Compound	Symmetry	System	Method	Remark	Result
In2NAs	Pmc21	neutral In vacancy (site 2 of 2), 32-atom cell	r2SCAN	-	density of states within about 0.4 eV of the Fermi level 0.228 states/eV per atom
InRuNb₆	Pm3̄	Ir substitutional on Ru, 1 in 4	vdW-DF-cx	-	density of states within about 0.4 eV of the Fermi level 0.840 states/eV per atom
ordered Sr₀.₅Ca₀.₅Si₂	I4̄m2	Na substitutional on Ca, 1 in 5	HSE06	-	density of states within about 0.4 eV of the Fermi level 0.259 states/eV per atom
Ag	Fm-3m	Gd substituting for Ag, 1 in 27	PBEsol	doubtful	density of states within about 0.4 eV of the Fermi level 0.373 states/eV per atom; spin polarisation near the Fermi level -22.37 %
Mo₃Ta₄	I4/mmm	Zr substitutional on Ta (14-fold site), 1 in 20	PBEsol	-	density of states within about 0.4 eV of the Fermi level 0.890 states/eV per atom
VTl₂F₆	Fm3̄m	neutral F self-interstitial, 36-atom cell	r2SCAN+rVV10	doubtful: the run may have ended in a false, metastable or unconverged electronic or spin state	density of states within about 0.4 eV of the Fermi level 0.320 states/eV per atom
La₆Sb₃As₂Te	C2/m	-	HSE06	-	density of states within about 0.4 eV of the Fermi level 0.205 states/eV per atom
Ti₂Hf₃Ge₃	P6₃/mcm	-	optB88-vdW	-	density of states within about 0.4 eV of the Fermi level 0.556 states/eV per atom
In₃SbSe₂	I4/mmm	neutral Se self-interstitial, 30-atom cell	r2SCAN	-	density of states within about 0.4 eV of the Fermi level 0.301 states/eV per atom
ScTiCo8Au2	P-4m2	-	r2SCAN	doubtful	density of states within about 0.4 eV of the Fermi level 0.880 states/eV per atom; spin polarisation near the Fermi level -55.21 %; largest spin moment on one atom 1.771 μB; energy of mixing from TiCo4Au and ScCo4Au in the F-43m structure -3.788 meV/atom
δ′-dititanium nitride	-	Au substitutional on Ti, 1 in 20	HSE06	-	density of states within about 0.4 eV of the Fermi level 0.346 states/eV per atom
Pd3Au4AgSn8	P-3m1	Sb substituting for Sn (site 4 of 4), 1 in 24	r2SCAN	-	density of states within about 0.4 eV of the Fermi level 0.340 states/eV per atom
Zn₅Pt₆Zr	C2/m	neutral Zn vacancy (site 3 of 3), 36-atom cell	r2SCAN+SOC	doubtful	density of states within about 0.4 eV of the Fermi level 0.260 states/eV per atom
SnAu₂Ti	P4/mmm	neutral Au vacancy, 32-atom cell	r2SCAN	-	density of states within about 0.4 eV of the Fermi level 0.688 states/eV per atom
AuTi₂	I4/mmm	neutral Ti vacancy, 27-atom cell	r2SCAN+SOC	-	density of states within about 0.4 eV of the Fermi level 0.789 states/eV per atom
AgPd₂V	P4/mmm	Pt substitutional on Pd, 1 in 16	HSE06	-	density of states within about 0.4 eV of the Fermi level 0.621 states/eV per atom
ThSi2-type YSi2	I41/amd	Hf substituting for Y, 1 in 10	r2SCAN	-	density of states within about 0.4 eV of the Fermi level 0.399 states/eV per atom
Pt2NiCu9	P-3m1	-	LDA	-	density of states within about 0.4 eV of the Fermi level 0.584 states/eV per atom
ordered ScTe₀.₅S₀.₅	R3m	neutral Te vacancy, 28-atom cell	mBEEF	doubtful: the average over energy may be far from the value at the Fermi level itself, and can even change the other way	density of states within about 0.4 eV of the Fermi level 0.469 states/eV per atom
TaZr₇C₄	P3m1	-	r2SCAN+SOC	-	density of states within about 0.4 eV of the Fermi level 0.740 states/eV per atom
In₂Zn₃Ge₃N₈	Cmm2	neutral Zn-on-Ge antisite defect (site 1 of 2), 32-atom cell	HSE06	-	density of states within about 0.4 eV of the Fermi level 0.178 states/eV per atom
Sc2SeS	P63/mmc	neutral Se vacancy, 32-atom cell	r2SCAN	doubtful: the average over energy may be far from the value at the Fermi level itself, and can even change the other way	density of states within about 0.4 eV of the Fermi level 0.439 states/eV per atom
MgPd2Zn	I4/mmm	neutral Pd-on-Zn antisite, 32-atom cell	HSE06	-	density of states within about 0.4 eV of the Fermi level 0.196 states/eV per atom
Cu₂Pt₃Ca	P6/mmm	neutral Cu vacancy, 36-atom cell	PBEsol	-	density of states within about 0.4 eV of the Fermi level 0.603 states/eV per atom